Compound & Symmetry & System & Functional & Remark & Result \\
\hline
NbPtSi & P63mc & on the lattice of HfPtSi & optB88-vdW & - & density of states within about 0.2 eV of the Fermi level 1.012 states/eV per atom \\
Hf2VS3Se3 & R3 & - & rVV10 & - & volume 23 Å³ per atom \\
Hf2PdNi3Al2 & P-4m2, tetragonal & - & r2SCAN & - & energy of formation -0.7 eV per atom \\
MnHgSeTe & Cm & - & SevenNet-l3i5 (machine-learned potential) & doubtful & energy of formation -0.2 eV per atom \\
ordered Nb2W0.5Mo0.5 & P-3m1, trigonal & - & MACE-MPA-0 (machine-learned potential) & - & elastic constant C44 83.42 GPa; Poisson's ratio (Hill average) 0.402; longitudinal speed of sound in a polycrystal 5.243 km/s; transverse speed of sound in a polycrystal 2.126 km/s; elastic Debye temperature 276.8 K \\
SnSi2 & C2/m, monoclinic & - & PBEsol & - & volume 24 Å³ per atom \\
CdThF6 & Fm-3m, cubic & - & r2SCAN & - & hole mass (harmonic mean over directions) 1.032 m_e \\
MgAu2SiSSe3 & Cm, monoclinic & - & r2SCAN & - & calculated smallest direct gap 0.952 eV \\